Simulation summary

At the rev-vdW-DF2//r2SCAN+rVV10 level, the reaction Sr* + 2 F* + 2 CH3COOH(g) → Sr vacancy + Sr(CH3COO)2(g) + 2 HF(g) at a top Sr atom (originally bonded to 7 F) on SrF2 (111) surface (surface unit cell of 1.29 nm²) (remark: r2SCAN+rVV10 missed its lab check on which materials etch) shows an overall reaction energy per removed atom of 5.61 eV.